First-principles data

CuPt-ordered In<sub>0.5</sub>Ga<sub>0.5</sub>P (R3m, no. 160) by MACE-MPA-0 (machine-learned potential) -> incompressibility 70 GPa
In<sub>2</sub>Al<sub>2</sub>N<sub>3</sub>Sb (P3m1, no. 156), -1% (0001) biaxial strain by r2SCAN+D3(BJ) -> computed bandgap energy 0.00 eV
In<sub>2</sub>S<sub>3</sub> (R-3m, no. 166), +0.75% (0001) biaxial strain by PBE+D3(BJ) -> lattice constant a 3.838 Å, unit-cell parameter c 26.19 Å, mass density 4.858 g/cm3, mean nearest-neighbour distance 2.590 Å, distance from indium to the closest atom in its first coordination shell 2.529 Å, longest In bond length in the first coordination shell 2.836 Å [experimental value: unstrained In2S3 (I41/amd): density 4.63 g/cm³]
BaSrHfZrO<sub>6</sub> (Pmmm, no. 47) by PBEsol -> lattice constant a 4.142 Å, length of lattice vector b 5.860 Å, unit-cell parameter c 5.862 Å, mass density 6.894 g/cm3, mean nearest-neighbour distance 2.239 Å, distance from oxygen to the closest atom in its first coordination shell 2.066 Å
InN (F-43m, no. 216) by PBEsol -> ΔH<sub>f</sub> 0.00 eV atom⁻¹ [experimental value: InN (wurtzite, P63mc): formation enthalpy -21 kJ/mol (298 K)]
Sr<sub>2</sub>ZrPbO<sub>6</sub> (P4/mmm, no. 123) by SevenNet-0 (machine-learned potential) -> average volume per atom 15.2 Å³ per atom
VTaSi<sub>2</sub> (Pmmm, no. 47) by LDA -> average volume per atom 13.9 Å³ per atom
Fe<sub>3</sub>CoNi<sub>8</sub> (P2/m, no. 10) by LDA -> ΔH<sub>f</sub> -0.06 eV atom⁻¹
NaGe5 (P-421m), +2% uniaxial strain along [110], other dimensions held by LDA (remark: doubtful) -> elastic strain energy 3.301 meV atom⁻¹
MnS (P63/mmc), at 5 GPa by PBE -> dilatation ΔV/V -10.29 %
Mg<sub>2</sub>ZnO<sub>3</sub> (I4/mmm, no. 139), under +3% shear between [001] and [110] by PBEsol -> lowest optical phonon frequency at Γ (imaginary shown as negative) 159.0 1/cm, ⟨ε<sub>∞</sub>⟩ 3.845, direction-averaged n(0) 1.961
LaRh<sub>2</sub>As<sub>2</sub> (P4/nmm, no. 129), +0.75% (001) biaxial strain by PW91 -> electronic DOS in a window of about ±0.2 eV centered on the Fermi energy 0.722 states/eV per atom